Computed values

DFT-PBEsol gives Fe2Ni3Al3 (Amm2) (remark: doubtful: the cell and its end members may not have kept one structure) an energy of mixing from Fe5Al3 and Ni5Al3 in the Cmmm structure of 7.094 meV/atom.
DFT-HSE06 predicts that Al$_{3}$Ni$_{4}$Fe (Cmmm, No. 65) (remark: not the ground state; doubtful: it includes the strain energy of another functional's geometry) has an energy of mixing from Fe5Al3 and Ni5Al3 in the Cmmm structure of -98.26 meV/atom.